HSE06 gives an added N atom (bonded to 1 Si at 1.67 Å and 2 Hf at 2.10 Å; 0.3 Å into the monoclinic HfO2 from the interface) at an O vacancy with added N (charge -1; 0.3 Å into the monoclinic HfO2 from the interface) in a stack of monoclinic HfO2(001) on amorphous SiO2 (remark: one small model of the interface) a ground-state intrinsic atomic orbital (IAO) charge on the nitrogen atom of -1.03 e.